Computed values

[r2SCAN meta-GGA] monoclinic Sc2IrNiPt2 [C2/m, No. 12]: elastic Debye temperature = 341.4 K
[r2SCAN meta-GGA] monoclinic Ti4CuBi2 [C2/c, No. 15]: density of states within about 0.4 eV of the Fermi level = 1.152 states/eV per atom
[DFT-LDA] PtAg5 [P4/mmm], neutral Pt vacancy, 24-atom cell: density of states within about 0.4 eV of the Fermi level = 0.355 states/eV per atom
[PET-OMat-S (machine-learned potential)] orthorhombic VCoNi2Si5 [Imm2, No. 44]: volume = 13.2 Å³/atom
[r2SCAN meta-GGA] rhombohedral GaAl6As6Sb [R3m, No. 160], neutral Sb antisite on the Al site (SbAl) (site 4 of 6), supercell of 42 atoms: mean outward shift of the defect site's first shell of neighbours = 0.290 Å, largest shift of a host atom = 0.298 Å
[r²SCAN+SOC] tetragonal WIr2Ga [P4/mmm, No. 123] (remark: doubtful: it includes the strain energy of another functional's geometry): energy of formation = -0.37 eV/atom
[rMS-RPBEl] Au2Zn2In [I4/mmm]: density of states within about 0.4 eV of the Fermi level = 0.319 states/eV per atom
[HSE06 hybrid DFT] hexagonal La12PdAuIn4 [P-62m, No. 189]: elastic Debye temperature = 159.7 K
[DFT (PBEsol)] Mo2Ru3Ni [P-6m2], (11-20) surface, 5.4 Å film: net moment = 0.00 μB/atom
[HSEsol] rhombohedral SrRhZnIn(11-20) surface [R3m, No. 160], t_film = 4.4 Å: density of states within about 0.2 eV of the Fermi level = 0.504 states/eV per atom
[r2SCAN meta-GGA] tetragonal ordered Mg0.4Zn0.6Te [I-4m2, No. 119]: volume = 30.6 Å³/atom
[PET-OMat-S (machine-learned potential)] orthorhombic Mg3La2YAg3 [Amm2, No. 38]: bulk modulus = 48 GPa